Calculated properties

Calculations on HfTi2Pt4P4 (space group I-42m) with GGA-PBEsol yield an elastic constant C13 of 129.1 GPa, an elastic constant C33 of 174.4 GPa, an elastic constant C44 of 56.48 GPa, a Poisson's ratio (Hill average) of 0.371, a longitudinal speed of sound in a polycrystal of 4.502 km/s and a transverse speed of sound in a polycrystal of 2.040 km/s.

Calculations on aluminium monoselenide (AlSe) (space group Pnnm) with GGA-PBEsol yield a volume of 26.1 Å³/atom.

Calculations on ZrSSe (space group P21/m) with LDA yield a volume of 22.3 Å³/atom.

Calculations on Na3SbS4 (space group I-43m) with r²SCAN yield an energy of formation of -0.95 eV/atom.